Simulation summary

| Crystal | Space group | System | Functional | Remark | γ_surf [J m⁻²] |
|---|---|---|---|---|---|
| La₂InGe(010) surface | Amm2 | film thickness 6.9 Å | HSE06 | doubtful: it includes the strain energy of another functional's geometry | 1.14 |
| Cr₃Fe(0001) surface | R3̄m | film thickness 4.8 Å | PBEsol | - | 3.47 |
| orthorhombic Cu2GeSe3 | Imm2 | (010) surface, 17.5 Å film | LDA | - | 0.47 |
| Cs3ClBr2 | P-3m1 | (10-10) surface, 13.0 Å film | PET-MAD-S 1.6+D3(BJ) (machine-learned potential) | - | 0.33 |
| Zr₂Ni₇(001) surface | C2/m | film thickness 17.9 Å | PET-OMat-S (machine-learned potential) | - | 2.14 |
| Pt₂Te(0001) surface | P6₃/mmc | film thickness 4.3 Å | SevenNet-l3i5 (machine-learned potential) | - | 1.42 |
| Sr₂HfPbO₆(010) surface | P2₁/c | film thickness 5.9 Å | PBEsol | - | 1.04 |
| Mg₂RuIn(0001) surface | P6₃/mmc | film thickness 16.7 Å | MACE-MPA-0 (machine-learned potential) | - | 0.85 |
| InAl₃P₃Sb(112̄0) surface | R3m | film thickness 4.1 Å | LDA | doubtful: it includes the strain energy of another functional's geometry | 0.67 |
| Sc₃Ru₂NiSn₃(101̄0) surface | P6̄2m | film thickness 19.2 Å | PET-OMat-S (machine-learned potential) | - | 1.39 |
| Cs2PbCl6 | P-3m1 | (10-10) surface, 18.9 Å film | PBEsol | - | 0.10 |
| In₆Sn₇(101̄1) surface | R3̄m | film thickness 10.9 Å | PBEsol | doubtful: the cells may differ in a second way, such as a distortion that only some of them made, so their differences needn't come from the stated change | 0.35 |
| Y3AlN | Cmcm | (110) surface, 10.2 Å film | HSE06 | doubtful: it includes the strain energy of another functional's geometry | 1.11 |
| CeNi2Si2 | I4/mmm | (100) surface, 4.0 Å film | r2SCAN | doubtful: it includes the strain energy of another functional's geometry | 1.77 |
| TiIrZn₂(110) surface | F4̄3m | film thickness 6.5 Å | optPBE-vdW | doubtful: it includes the strain energy of another functional's geometry | 1.51 |
| BaCaZnIn(110) surface | F4̄3m | film thickness 5.5 Å | PBEsol | - | 0.49 |
| ordered PdSe₀.₅S₁.₅(100) surface | P2₁ | film thickness 11.5 Å | HSE06 | - | 0.55 |
| RbBaBr₃(100) surface | Pmmn | film thickness 9.8 Å | r2SCAN+rVV10 | - | 0.32 |
| SrScSb(100) surface | P4/nmm | film thickness 6.8 Å | r2SCAN | - | 0.81 |
| ScSnO₂(112̄0) surface | R3̄m | film thickness 6.4 Å | r2SCAN | - | 1.10 |
| Hf₂ZrN₂(112̄0) surface | R3m | film thickness 11.2 Å | PBEsol | - | 2.48 |
| RbHS(010) surface | P2₁/m | film thickness 15.1 Å | PBEsol+D3(BJ) | doubtful: it includes the strain energy of another functional's geometry | 0.33 |
| CoPt₂Cu₄(100) surface | Immm | film thickness 4.0 Å | EAM (force field) | - | 2.50 |
| Y₂RuCo(110) surface | Fm3̄m | film thickness 7.1 Å | SevenNet-l3i5 (machine-learned potential) | - | 0.93 |